Calculations on Fr2LuAgBr6 in Fm-3m, cubic (uniaxial strain ∥ [110]: +1.5%) with hybrid DFT (HSE06) yield a calculated smallest direct gap of 4.583 eV. Calculations on AgCu2AsTe4 in I-42m, tetragonal (under biaxial strain of -0.8% in the (001) plane) with PET-OMAD-S (machine-learned potential) (remark: without LO-TO splitting) yield a top optical phonon of 198 cm⁻¹. Calculations on V3Se2 in I4/mmm, tetragonal with hybrid DFT (HSE06) yield a density of states within about 0.4 eV of the Fermi level of 0.572 states/eV per atom. With DD-RSH-CAM, we obtain for TlInRuH6 in P312, trigonal a calculated band gap of 2.34 eV.